| crystal | case | method | remark | result |
|---|---|---|---|---|
| a-InGaZnO (In:Ga:Zn = 1:1:2) | O atom (bonded to 1 In and 2 Ga; to 1 In, 2 Ga and 1 Zn without the defect; 3.76 Å from the defect) at interstitial H (charge +1; as a hydroxyl; nearest metals Zn at 2.6 Å, In at 2.6 Å, In at 2.8 Å, Zn at 2.8 Å and Ga at 3.0 Å) | r2SCAN | such values missed their lab check; a learned potential made the glass | ¹⁷O NMR quadrupolar coupling parameter C_Q 5.03 MHz; asymmetry parameter η of the electric field gradient tensor 0.71 |
| clean amorphous HfO2 surface | reaction Hf(Me2amd)2* + H(Me2amd)(g) → Hf(Me2amd)3* + H* (on O) (Me2amd = N,N'-dimethylacetamidinate) at a top Hf atom (originally bonded to 5 O), 1.19 nm² cell | r2SCAN+rVV10 | not checked against measurements; a state may be metastable; crowded by its periodic images; one patch of a glass that a learned potential made; the last uptake includes an O atom's return to its site | reaction energy of the ligand's uptake -1.03 eV |
| bare Ru(0001) | ordered monolayer of the phosphonic acid C2H7O3P (R-PO(OH)2 → RPO3H* + ½ H2, R = ethyl), 3.17 molecules per nm², 1 per cell | rev-vdW-DF2 | this kind of calculation missed its lab check; such changes were mostly too negative | coating-induced work function change -2.34 eV |
| amorphous InGaZnO4 (cooled at 3 K/ps) | O atom (neighbours Zn at 1.97 Å (which has 4 O), Zn at 2.13 Å (5 O), In at 2.18 Å (6 O), In at 2.21 Å (5 O)), defect-free, quenched sample 8 | HSE06 ΔSCF on r2SCAN geometries | not checked against measurements; a learned potential made the glass | O 1s core-level shift (CLS) from the mean O binding energy in the pristine film 0.14 eV |
| Ir(111)-(2×2) with 0.25 ML of O in fcc sites | I atom (in HISi; bonded to Si, and to Ir of the surface) of reacted SiH2I2 (split into HISi (on Ir and O), OH (with O from the slab, with no bond to the surface) and I (on Ir)), coverage 0.98 per nm² | RPBE ΔSCF on r2SCAN+rVV10 geometries | its lab check passed, but had no case like this; other products may be lower | I 3d5/2 XPS peak position on a Fermi-referenced binding-energy scale calibrated with one measured line 619.45 eV |
| wurtzite Al0.67Sc0.33N with 8.33% Zn and 8.33% Hf on the cation sublattice | stress-free, one quasi-random Al24Sc16Hf4Zn4N48 cell, single domain | r2SCAN+rVV10 | not checked against measurements | stiffness matrix element C11 285 GPa; stiffness matrix element C12 155 GPa; stiffness matrix element C13 137 GPa; stiffness matrix element C33 163 GPa; stiffness matrix element C44 98 GPa |
| gas-phase reaction InF3(thf) → InF3 + THF | thf: tetrahydrofuran | r2SCAN-D4//PBE0-D3(BJ) | this method missed its lab check | ΔH_diss(298 K) of the bond 125.3 kJ mol⁻¹ |
| conversion of surface-bound cyclo[CH(O)CHCHCHCHCHCHCH] to cyclo[C(O)CHCHCHCHCHCHCH] by O adatoms, with OH* as co-product, on Cu(111) | - | RPBE//rev-vdW-DF2 | not checked against measurements | reaction energy E_rxn, non-interacting separate adsorbates -1.06 eV |
| tetragonal SnP | (111) top surface, current along [1-10], single crystal with fully diffuse surfaces | r2SCAN + a Boltzmann size-effect model | not checked against measurements; its bulk resistivity comes from a calculation that missed its lab check | electrical resistivity at T = 295 K for a square cross-section interconnect line with 5 nm width 14.7 μΩ·cm; electrical resistivity at T = 295 K for a square cross-section interconnect line with 10 nm width 10.3 μΩ·cm; electrical resistivity at T = 295 K for a square cross-section interconnect line with 20 nm width 8.13 μΩ·cm |
| gaseous Zn(iPr)2 | name: diisopropylzinc | CCSD(T)//ωB97X-D3(BJ) | not checked against measurements | adiabatic IP 7.72 eV |
| surface dissociation step AlClI* + * → AlCl* + I* on Al/Ni-terminated NiAl(110) | - | RPBE//rev-vdW-DF2 | - | barrier height from the adsorbed reactant to the transition state 0.38 eV |
| wurtzite GaN with Be on 4.17% of the cation sites and O on 4.17% of the anion sites | stress-free, one quasi-random Ga46Be2N46O2 cell | r2SCAN+rVV10 | not checked against measurements | longitudinal wave velocity along the c axis at constant electric displacement 8.20 km s⁻¹ |